Computed values

1. aqueous conversion of [B(C6H5O7)(OH)]⁻ (tetrahedral, singlet, ligand bound by 1 alcohol O and 2 carboxyl O, protonated at carboxyl O) to [B(C6H6O7)(OH)2]⁻ (tetrahedral, singlet, ligand bound by 1 alcohol O and 1 carboxyl O, protonated at carboxyl O ×2), balanced by liquid water; ligand, in any protonation state: citrate: LC-ωPBE-D3(BJ)/SMD//B3LYP-D4 with no outer waters (remark: not checked against measurements) standard Gibbs energy change at 25 °C 32.5 kJ/mol
2. aqueous conversion of [Zr(C2H3O2)2(H2O)4]²⁺ (dodecahedral, singlet, ligand bound by 4 carboxyl O) to [Zr(C2H3O2)2(H2O)6]²⁺ (dodecahedral, singlet, ligand bound by 2 carboxyl O), balanced by liquid water; ligand, in any protonation state: acetate: r2SCAN-D4/SMD//B3LYP-D4 with no outer waters (remark: not checked against measurements) standard Gibbs energy change at 25 °C 18.2 kJ/mol
3. aqueous conversion of [Cd(C4H5O6)(H2O)6]⁺ (capped trigonal prismatic, singlet, ligand bound by 1 carboxyl O, protonated at alcohol O ×2 and carboxyl O) to [Cd(C4H5O6)(H2O)5]⁺ (octahedral, singlet, ligand bound by 1 carboxyl O, protonated at alcohol O ×2 and carboxyl O), balanced by liquid water; ligand, in any protonation state: L-tartrate: LC-ωPBE-D3(BJ)/SMD//B3LYP-D4 with no outer waters (remark: not checked against measurements) standard Gibbs energy change at 25 °C -22.6 kJ/mol
4. aqueous conversion of [In(C2H3O2)3(H2O)3] (octahedral, singlet, ligand bound by 3 carboxyl O) to [In(C2H3O2)3(H2O)2] (pentagonal bipyramidal, singlet, ligand bound by 5 carboxyl O), balanced by liquid water; ligand, in any protonation state: acetate: r2SCAN-D4/SMD//B3LYP-D4 with no outer waters (remark: not checked against measurements) standard Gibbs energy change at 25 °C -0.5 kJ/mol
5. aqueous conversion of [Ce(C3H2O4)3(H2O)2]³⁻ (distorted square antiprismatic, doublet, ligand bound by 6 carboxyl O) to [Ce(C3H2O4)3(H2O)]³⁻ (capped trigonal prismatic, doublet, ligand bound by 6 carboxyl O), balanced by liquid water; ligand, in any protonation state: malonate: r2SCAN-D4/SMD//B3LYP-D4 with no outer waters (remark: not checked against measurements; Ce's f orbital was held fixed, which can move it by several kJ/mol) standard Gibbs energy change at 25 °C 2.0 kJ/mol
6. aqueous conversion of [MoO(C3H2O4)(H2O)3] (distorted octahedral, singlet, ligand bound by 2 carboxyl O) to [Mo(C3H2O4)(OH)2(H2O)2] (octahedral, triplet, ligand bound by 2 carboxyl O), balanced by liquid water; ligand, in any protonation state: malonate: r2SCAN-D4/SMD//B3LYP-D4 with no outer waters (remark: not checked against measurements) standard Gibbs energy change at 25 °C -28.2 kJ/mol
7. aqueous conversion of [Zr(C6H10NO4)(OH)(H2O)2] (capped octahedral, singlet, ligand bound by 2 alcohol O, 1 amine N and 1 carboxyl O) to [Zr(C6H10NO4)(OH)(H2O)] (octahedral, singlet, ligand bound by 2 alcohol O, 1 amine N and 1 carboxyl O), balanced by liquid water; ligand, in any protonation state: bicinate: ωB97M-V/SMD//B3LYP-D4 with no outer waters (remark: not checked against measurements) standard Gibbs energy change at 25 °C 3.3 kJ/mol
8. aqueous conversion of [Sr(C2O4)(OH)(H2O)5]⁻ (distorted dodecahedral, singlet, ligand bound by 2 carboxyl O) to [Sr(C2O4)(OH)(H2O)4]⁻ (capped trigonal prismatic, singlet, ligand bound by 2 carboxyl O), balanced by liquid water; ligand, in any protonation state: oxalate: ωB97M-V/SMD//B3LYP-D4 with no outer waters (remark: not checked against measurements) standard Gibbs energy change at 25 °C 3.6 kJ/mol
9. aqueous conversion of [As(C3H3O4)2(OH)4]⁻ (octahedral, singlet, ligand bound by 2 carboxyl O, protonated at carboxyl O ×2) to [As(C3H2O4)2(OH)2]⁻ (octahedral, singlet, ligand bound by 4 carboxyl O), balanced by liquid water; ligand, in any protonation state: malonate: PBE0-D3(BJ)/SMD//B3LYP-D4 with no outer waters (remark: not checked against measurements) standard Gibbs energy change at 25 °C -25.4 kJ/mol
10. the aqueous conversion of [Cd(C2H5O7P2)(H2O)4]⁻ (octahedral, singlet, ligand bound by 2 phosphoryl O, protonated at alcohol O and phosphoryl O) to [Cd(C2H5O7P2)(H2O)3]⁻ (trigonal bipyramidal, singlet, ligand bound by 2 phosphoryl O, protonated at alcohol O and phosphoryl O), balanced by liquid water; ligand, in any protonation state: 1-hydroxyethane-1,1-diphosphonate: r2SCAN-D4/SMD//B3LYP-D4 with no outer waters (remark: not checked against measurements) standard Gibbs energy change at 25 °C 14.6 kJ/mol
11. aqueous conversion of [Co(C3H4N2)2(H2O)4]³⁺ (octahedral, singlet, ligand bound by 2 ring N, protonated at ring N ×2) to [Co(C3H4N2)2(H2O)4]³⁺ (octahedral, quintet, ligand bound by 2 ring N, protonated at ring N ×2), ligand, in any protonation state: imidazole: r2SCAN-D4/SMD//B3LYP-D4 with no outer waters (remark: not checked against measurements) standard Gibbs energy change at 25 °C 72.0 kJ/mol
12. aqueous conversion of [Co(C3H4N2)3(H2O)3]²⁺ (octahedral, quartet, ligand bound by 3 ring N, protonated at ring N ×3) to [Co(C3H4N2)3(H2O)3]²⁺ (octahedral, doublet, ligand bound by 3 ring N, protonated at ring N ×3), ligand, in any protonation state: imidazole: r2SCAN-D4/SMD//B3LYP-D4 with no outer waters (remark: not checked against measurements) standard Gibbs energy change at 25 °C 9.2 kJ/mol
13. the aqueous conversion of [Ta(C5H8NO4)(OH)4(H2O)] (octahedral, singlet, ligand bound by 1 carboxyl O, protonated at amine N) to [Ta(C5H7NO4)(OH)3] (octahedral, singlet, ligand bound by 1 amine N and 2 carboxyl O), balanced by liquid water; ligand, in any protonation state: L-glutamate: r2SCAN-D4/SMD//B3LYP-D4 with no outer waters (remark: not checked against measurements) standard Gibbs energy change at 25 °C -17.5 kJ/mol
14. the aqueous conversion of [Mo(C2H4NO2)(H2O)4]²⁺ (octahedral, quartet, ligand bound by 1 amine N and 1 carboxyl O) to [Mo(C2H5NO2)(OH)(H2O)4]²⁺ (octahedral, quartet, ligand bound by 1 carboxyl O, protonated at amine N), balanced by liquid water; ligand, in any protonation state: glycinate: ωB97M-V/SMD//B3LYP-D4 with 12 explicit outer waters and a learned potential's vibrations (remark: not checked against measurements; unsure by about 10 kJ/mol) standard Gibbs energy change at 25 °C 6.0 kJ/mol
15. aqueous conversion of [CeCl2(OH)(H2O)4]⁺ (pentagonal bipyramidal, singlet) to [CeCl2(OH)(H2O)3]⁺ (octahedral, singlet), balanced by liquid water: LC-ωPBE-D3(BJ)/SMD//B3LYP-D4 with no outer waters (remark: not checked against measurements) standard Gibbs energy change at 25 °C 14.4 kJ/mol
16. aqueous conversion of [Ca(C5H7O2)(OH)(H2O)3] (distorted octahedral, singlet, ligand bound by 2 carbonyl O) to [Ca(C5H7O2)(OH)(H2O)2] (trigonal bipyramidal, singlet, ligand bound by 2 carbonyl O), balanced by liquid water; ligand, in any protonation state: acetylacetonate: ωB97M-V/SMD//B3LYP-D4 with no outer waters (remark: not checked against measurements) standard Gibbs energy change at 25 °C 18.7 kJ/mol
17. aqueous conversion of [Te(C6H6O7)(OH)2(H2O)] (distorted octahedral, singlet, ligand bound by 1 alcohol O and 2 carboxyl O, protonated at carboxyl O ×2) to [Te(C6H6O7)(OH)2] (square pyramidal, singlet, ligand bound by 1 alcohol O and 2 carboxyl O, protonated at carboxyl O ×2), balanced by liquid water; ligand, in any protonation state: citrate: ωB97M-V/SMD//B3LYP-D4 with no outer waters (remark: not checked against measurements) standard Gibbs energy change at 25 °C -20.6 kJ/mol
18. aqueous conversion of [BiBr(H2O)7]²⁺ (dodecahedral, singlet) to [BiBr(H2O)5]²⁺ (pentagonal pyramidal, singlet), balanced by liquid water: PBE0-D3(BJ)/SMD//B3LYP-D4 with no outer waters (remark: not checked against measurements) standard Gibbs energy change at 25 °C 8.5 kJ/mol
19. aqueous conversion of [NiCl4(H2O)2]⁻ (octahedral, doublet) to [NiCl4]⁻ (tetrahedral, quartet), balanced by liquid water: PBE0-D3(BJ)/SMD//B3LYP-D4 with no outer waters (remark: not checked against measurements) standard Gibbs energy change at 25 °C -31.6 kJ/mol
20. the aqueous conversion of [Cu(C8H4O4)(H2O)5] (octahedral, doublet, ligand bound by 1 carboxyl O) to [Cu(C8H4O4)(H2O)3] (square pyramidal, doublet, ligand bound by 2 carboxyl O), balanced by liquid water; ligand, in any protonation state: phthalate: r2SCAN-D4/SMD//B3LYP-D4 with no outer waters (remark: not checked against measurements) standard Gibbs energy change at 25 °C -11.7 kJ/mol
21. aqueous conversion of [Y(C2H4O7P2)(H2O)4]⁻ (capped trigonal prismatic, singlet, ligand bound by 3 phosphoryl O, protonated at alcohol O) to [Y(C2H5O7P2)(OH)(H2O)6]⁻ (dodecahedral, singlet, ligand bound by 1 phosphoryl O, protonated at alcohol O and phosphoryl O), balanced by liquid water; ligand, in any protonation state: 1-hydroxyethane-1,1-diphosphonate: PBE0-D3(BJ)/SMD//B3LYP-D4 with no outer waters (remark: not checked against measurements) standard Gibbs energy change at 25 °C 40.7 kJ/mol
22. the aqueous conversion of [Te(H3SiO4)(OH)3] (seesaw, singlet, ligand bound by 1 O, protonated at O ×3) to [TeO(H3SiO4)(OH)(H2O)2] (square pyramidal, singlet, ligand bound by 1 O, protonated at O ×3), balanced by liquid water; ligand, in any protonation state: silicate: LC-ωPBE-D3(BJ)/SMD//B3LYP-D4 with no outer waters (remark: not checked against measurements) standard Gibbs energy change at 25 °C 20.1 kJ/mol
23. aqueous conversion of [Zr(C6H5O3)(OH)3(H2O)] (distorted octahedral, singlet, ligand bound by 1 carbonyl O and 1 phenolic O) to [Zr(C6H5O3)(OH)3] (trigonal bipyramidal, singlet, ligand bound by 1 carbonyl O and 1 phenolic O), balanced by liquid water; ligand, in any protonation state: maltolate: PBE0-D3(BJ)/SMD//B3LYP-D4 with no outer waters (remark: not checked against measurements) standard Gibbs energy change at 25 °C 7.4 kJ/mol
24. aqueous conversion of [Fe(C3H2O4)3]³⁻ (octahedral, sextet, ligand bound by 6 carboxyl O) to [Fe(C3H2O4)3(H2O)]³⁻ (octahedral, sextet, ligand bound by 5 carboxyl O), balanced by liquid water; ligand, in any protonation state: malonate: LC-ωPBE-D3(BJ)/SMD//B3LYP-D4 with no outer waters (remark: not checked against measurements) standard Gibbs energy change at 25 °C 34.5 kJ/mol
25. aqueous conversion of [Ag(NO3)2(H2O)2]⁻ (roughly seesaw, singlet, ligand bound by 2 O) to [Ag(NO3)2(H2O)]⁻ (seesaw, singlet, ligand bound by 3 O), balanced by liquid water; ligand, in any protonation state: nitrate: PBE0-D3(BJ)/SMD//B3LYP-D4 with no outer waters (remark: not checked against measurements) standard Gibbs energy change at 25 °C -10.6 kJ/mol
26. aqueous conversion of [Hf(C7H4O3)(OH)2(H2O)3] (distorted capped trigonal prismatic, singlet, ligand bound by 1 carboxyl O and 1 phenolic O) to [Hf(C7H5O3)(OH)3(H2O)] (octahedral, singlet, ligand bound by 2 carboxyl O, protonated at phenolic O), balanced by liquid water; ligand, in any protonation state: salicylate: ωB97M-V/SMD//B3LYP-D4 with no outer waters (remark: not checked against measurements) standard Gibbs energy change at 25 °C 0.1 kJ/mol